DFT results

According to AFQMC on cohesion (with the RPA's size correction), RbKS [No. 62] has a cohesive energy from auxiliary-field quantum Monte Carlo of 2.794 eV atom⁻¹ and a ratio of the correlation contribution to the total cohesive energy of 37 %.

According to AFQMC on cohesion (with the RPA's size correction), Na2Sn(BO3)2 [No. 148] has a cohesive energy from auxiliary-field quantum Monte Carlo of 5.45 eV atom⁻¹ and a ratio of the correlation contribution to the total cohesive energy of 32 %.

According to AFQMC on cohesion (with the RPA's size correction), Sr5CaO6 [No. 12] has a cohesive energy from auxiliary-field quantum Monte Carlo of 5.26 eV atom⁻¹ and a ratio of the correlation contribution to the total cohesive energy of 35.8 %.

According to AFQMC on cohesion (with the RPA's size correction), CdIn2GeN4 [I-42m] has a cohesive energy from auxiliary-field quantum Monte Carlo of 3.82 eV atom⁻¹ and a ratio of the correlation contribution to the total cohesive energy of 57.2 %.

According to AFQMC on cohesion (with the RPA's size correction), Al3BC3 [No. 194] has a cohesive energy from auxiliary-field quantum Monte Carlo of 5.761 eV atom⁻¹ and a ratio of the correlation contribution to the total cohesive energy of 28 %.

At the AFQMC on cohesion (with the RPA's size correction) level, Ag2MgGeTe4 [No. 121] shows a cohesive energy from auxiliary-field quantum Monte Carlo of 2.919 eV atom⁻¹ and a ratio of the correlation contribution to the total cohesive energy of 50 %.

At the AFQMC on cohesion (with the RPA's size correction) level, Li4Sr3Si2N6 [No. 12] shows a cohesive energy from auxiliary-field quantum Monte Carlo of 4.411 eV atom⁻¹ and a ratio of the correlation contribution to the total cohesive energy of 43 %.

At the AFQMC on cohesion (with the RPA's size correction) level, KZnAsO4 [I-4] shows a cohesive energy from auxiliary-field quantum Monte Carlo of 4.08 eV atom⁻¹ and a ratio of the correlation contribution to the total cohesive energy of 44 %.

At the AFQMC on cohesion (with the RPA's size correction) level, AuAsO4 [No. 15] shows a cohesive energy from auxiliary-field quantum Monte Carlo of 3.70 eV atom⁻¹ and a ratio of the correlation contribution to the total cohesive energy of 64 %.

According to AFQMC on cohesion (with the RPA's size correction), chalcopyrite silver indium sulfide [No. 122] has a cohesive energy from auxiliary-field quantum Monte Carlo of 3.46 eV atom⁻¹ and a ratio of the correlation contribution to the total cohesive energy of 43.3 %.

At the AFQMC on cohesion (with the RPA's size correction) level, ZrSn2O6 [P-31m] shows a cohesive energy from auxiliary-field quantum Monte Carlo of 5.705 eV atom⁻¹ and a ratio of the correlation contribution to the total cohesive energy of 40 %.

At the AFQMC on cohesion (with the RPA's size correction) level, barium chloroiodide [No. 62] shows a cohesive energy from auxiliary-field quantum Monte Carlo of 4.023 eV atom⁻¹ and a ratio of the correlation contribution to the total cohesive energy of 24 %.

According to AFQMC on cohesion (with the RPA's size correction), PbO [P4/nmm] has a cohesive energy from auxiliary-field quantum Monte Carlo of 4.286 eV atom⁻¹ and a ratio of the correlation contribution to the total cohesive energy of 55 %. In experiments on it, the cohesive energy is 3.4214 eV per atom (red, 0 K).

According to AFQMC on cohesion (with the RPA's size correction), KBa4B3N6 [Im-3m] has a cohesive energy from auxiliary-field quantum Monte Carlo of 5.09 eV atom⁻¹ and a ratio of the correlation contribution to the total cohesive energy of 38 %.

According to AFQMC on cohesion (with the RPA's size correction), potassium arsenite [No. 9] has a cohesive energy from auxiliary-field quantum Monte Carlo of 4.03 eV atom⁻¹ and a ratio of the correlation contribution to the total cohesive energy of 49.7 %.

At the AFQMC on cohesion (with the RPA's size correction) level, half-Heusler LiZnAs [F-43m] shows a cohesive energy from auxiliary-field quantum Monte Carlo of 2.59 eV atom⁻¹ and a ratio of the correlation contribution to the total cohesive energy of 47 %.